With r2SCAN, we obtain for ScHfTi [P$\bar{6}$m2, hexagonal] a bulk modulus of 79 GPa.

Calculations on tetradymite-type Bi$_{2}$TeSe$_{2}$ with r²SCAN+rVV10 yield a bulk modulus of 33 GPa.

Calculations on Ir$_{2}$Pt$_{6}$BeSi$_{3}$ [R3m, rhombohedral] with r2SCAN yield a bulk modulus of 239 GPa.

Calculations on Zr$_{8}$O$_{15}$ [P1, triclinic] with r2SCAN yield a bulk modulus of 138 GPa.

With r2SCAN, we obtain for Sn2Ge [P42/ncm] a bulk modulus of 48 GPa.

Calculations on LiCu2VSe4 [P-42m] with r2SCAN yield a bulk modulus of 24 GPa.

With r²SCAN+rVV10, we obtain for CoScO$_{3}$ [R3c, rhombohedral] a bulk modulus of 207 GPa.

Calculations on Ti$_{8}$CN$_{4}$ [P$\bar{4}$m2, tetragonal] with r2SCAN yield a bulk modulus of 215 GPa.

With r2SCAN, we obtain for MnSn$_{4}$ [Im$\bar{3}$m, cubic] a bulk modulus of 54 GPa.

Calculations on LiAlSiS$_{4}$ [Pnma, orthorhombic] with r2SCAN yield a bulk modulus of 62 GPa.

With r2SCAN, we obtain for Li2LaY2Ga [P4/mmm] a bulk modulus of 35 GPa.

Calculations on AgTe$_{3}$ [I4/mmm, tetragonal] with r2SCAN yield a bulk modulus of 50 GPa.

Calculations on Sr8Mg2NiPt [Imm2] with r2SCAN yield a bulk modulus of 22 GPa.

Calculations on ScGe2SbTe6 [R3] with r²SCAN+rVV10 yield a bulk modulus of 26 GPa.

Calculations on silicon ditelluride [R$\bar{3}$m, rhombohedral] with r²SCAN+D4 yield a bulk modulus of 28 GPa.

Calculations on Ba4AlTaO8 [P21/c] with r2SCAN yield a bulk modulus of 85 GPa.

With PBEsol, we obtain for B2 rhodium aluminide a bulk modulus of 214 GPa.

With r2SCAN, we obtain for Pr$_{2}$MgNiO$_{6}$ [P31c, trigonal] a bulk modulus of 105 GPa.

With r2SCAN, we obtain for ZnSc$_{3}$N$_{2}$ [P6$_{3}$/mmc, hexagonal] a bulk modulus of 125 GPa.

With r2SCAN, we obtain for Na$_{4}$B$_{5}$C$_{5}$ [C2/m, monoclinic] a bulk modulus of 130 GPa.

Calculations on ordered Sb$_{2}$Se$_{1.5}$S$_{1.5}$ [P2$_{1}$/m, monoclinic] with r²SCAN+rVV10 yield a bulk modulus of 27 GPa.

Calculations on BiGaO$_{2}$ [R$\bar{3}$m, rhombohedral] with r2SCAN yield a bulk modulus of 143 GPa.

With r²SCAN+rVV10, we obtain for Bi(PO$_{3}$F)(IO$_{3}$) [P2$_{1}$/c, monoclinic] a bulk modulus of 40 GPa.

With r²SCAN+U, we obtain for Cu3AuO2 [I4132] a bulk modulus of 118 GPa.

With r²SCAN+rVV10, we obtain for LiMg$_{3}$PtAg$_{3}$ [R$\bar{3}$m, rhombohedral] a bulk modulus of 82 GPa.

With r2SCAN, we obtain for RhPdBeAl$_{5}$ [P$\bar{6}$m2, hexagonal] a bulk modulus of 142 GPa.

Calculations on LiFe$_{2}$Rh$_{2}$IrO$_{8}$ [P4$_{3}$2$_{1}$2, tetragonal] with r²SCAN+U yield a bulk modulus of 185 GPa.

With r²SCAN+rVV10, we obtain for MgZn$_{2}$S$_{3}$ [I$\bar{4}$m2, tetragonal] a bulk modulus of 74 GPa.

Calculations on Na$_{4}$ZnO$_{3}$ [Cc, monoclinic] with r2SCAN yield a bulk modulus of 52 GPa.

With r2SCAN, we obtain for ullmannite-type IrSbSe [P2$_{1}$3, cubic] a bulk modulus of 142 GPa.

Calculations on SrZn$_{2}$Sb$_{2}$ [Pnma, orthorhombic] with r²SCAN+rVV10 yield a bulk modulus of 47 GPa.

Calculations on Cu$_{2}$Ta$_{4}$O$_{11}$ [P2$_{1}$/c, monoclinic] with r²SCAN+U yield a bulk modulus of 187 GPa.